Calculated properties

rev-vdW-DF2 run on the reaction SiH2I2* → SiHI2* + H* on Si-terminated Mo3Si(110) precovered with 5.9 I per nm², 1.35 nm² cell (remark: this method missed its lab check on clean surfaces' barriers; the layer rearranges into a higher form than its reference, and a lower one may exist; any barrier to entering the layer is left out) finished: ETS − E(gas-phase reactant) = 0.56 eV
optB88-vdW//rev-vdW-DF2 run on H adsorbed at the Ni termination of δ-Ni2Si(100) (b < a < c axis convention) in the presence of 3.8 pre-adsorbed SiCl per nm², A = 1.05 nm² (remark: the same calculation in rev-vdW-DF2 missed its lab check on clean surfaces) finished: E_form (ref. H2(g)) = -0.27 eV, coverage-induced change in adsorption energy from the clean surface (positive if weaker) = -0.05 eV
HSE06 ΔSCF on r²SCAN geometries run on non-crystalline Ga2O3, Ga atom (neighbours O at 1.84, 1.86 and 1.87 Å; H at 1.52 Å; nearest metal Ga at 3.18 Å; 1.52 Å from the defect) at an O vacancy holding two H (charge 0; as two H on metals; the missing O was bonded to 3 Ga; nearest metals Ga at 1.9 Å, Ga at 2.2 Å, Ga at 2.6 Å, Ga at 2.7 Å and Ga at 2.9 Å) (remark: not checked against measurements; a learned potential made the glass) finished: Ga 2p XPS binding energy shift vs. the mean over Ga atoms in the defect-free film = -0.65 eV
r²SCAN+rVV10 run on V_O at the 180° (010) domain wall in orthorhombic Pca2_1 HfO2, with the tetragonal pattern kept and the polar layers in register, at -2% biaxial strain across the polar axis, charge +2, defect at (0.25, 0.75, 0.25) of the non-polar parent's cell, 3-fold O site, one defect per 52 Å² of wall (remark: not checked against measurements; the two domains differ here, though by symmetry they shouldn't; the periodic cell distorts the wall's potential step; uncorrected for its images' field, which can attract the wall) finished: magnitude of the energy change of the defect from one domain to the other = 0.041 eV
rev-vdW-DF2 run on the reaction CHCHCCH(O)CH2CH2CC* + O* → CCHCCH(O)CH2CH2CC* + OH* on Ir(100) (remark: this method missed its lab check) finished: energy barrier measured from the isolated adsorbed reactants = 0.85 eV
optB86b-vdW run on antiparallel bilayer of CdI2-type CaCl2 with AbC AcB stacking, stacking notation starts at the bottom, capitals mark anions (remark: not checked against measurements) finished: interlayer distance between facing atomic planes = 2.922 Å, electrostatic potential offset between vacuum plateaus (top minus bottom) = -68.6 mV, frequency of the shearing vibration between rigid layers = 22.6 1/cm, LB mode frequency (rigid-layer approximation) = 39.5 1/cm, interlayer electrostatic potential difference (top minus bottom, averaged over each layer's atoms) = -64.8 mV
HSE06 run on an As dangling bond (backed by three Ga) with added OH near the interface of HfO2 on GaAs(110), 1.1 Å into the GaAs from interface 2, the lower (110) face of GaAs against HfO2 (remark: one site in one model; the passivant also bonds to other atoms; its depth differs with its charge) finished: total spin moment in charge state 0 = 0.00 μB
LAK on r²SCAN geometries run on amorphous mixed oxide of indium, gallium and zinc in the atomic proportions 1:2:1, O atom (bonded to 3 Ga at 1.84 to 1.90 Å), quenched sample no. 7, free of defects (remark: such values missed their lab check; a learned potential made the glass) finished: oxygen-17 quadrupolar coupling C_Q = 4.93 MHz
HSE06 run on H-decorated O vacancy near the Al2O3 interface on the As-terminated In0.5Ga0.5As(001) surface, 1.0 Å inside the amorphous Al2O3 layer from interface 1, the top As-terminated (001) In0.5Ga0.5As face (remark: one site in one model; shallow levels aren't counted) finished: most stable defect charge state with the Fermi energy at the valence-band maximum of In0.5Ga0.5As = 1 e, q(EF = E_CBM), In0.5Ga0.5As = -1 e
ωB97M-V/SMD//B3LYP-D4 with no outer waters run on the aqueous equilibrium [Mn(H2PO4)(H2O)5]⁺ + H2PO4⁻ ⇌ [Mn(H2PO4)2(H2O)4] + H2O, ligand, in any protonation state: phosphate (remark: this method missed its lab check; the method's mean absolute error on like measurements is 9.3 log units) finished: log10 of the complex formation constant at 25 °C = 6.4, standard free energy of reaction (ΔG°_r, 25 °C) = -36.7 kJ/mol
LC-ωPBE-D3(BJ)/SMD//B3LYP-D4 run on breaking of the Cd-S bond in a cluster model of CdS, Cd(OH)(H2O)2-SH, on reaction with H3PO4 in the aqueous phase, adduct-free direct pathway, 1 M etchant, 3 added explicit waters (remark: this method missed its lab check; includes the metal's uptake of water; the metal may hold too few waters) finished: ΔG(separated reactants → reactant complex) at 25 °C = -45.5 kJ/mol, Gibbs energy of the transition state relative to the separated reactants (2 Cd-O bonds form and Cd-S breaks, 25 °C) = -1.1 kJ/mol, product-complex free energy at 25 °C, referenced to the free reactants = -13.1 kJ/mol
HSE06 on r²SCAN geometries run on amorphous mixed oxide of indium, gallium and zinc in the atomic proportions 1:3:6, In atom (bonded to 5 O; 2.96 Å from the defect) at interstitial H (charge +1; as a hydroxyl; nearest metals Zn at 2.3 Å, Zn at 2.4 Å, Zn at 2.8 Å, Zn at 2.9 Å and In at 2.9 Å) (remark: such values missed their lab check, which had only other elements; a learned potential made the glass) finished: ¹¹⁵In quadrupolar coupling constant C_Q = 89 MHz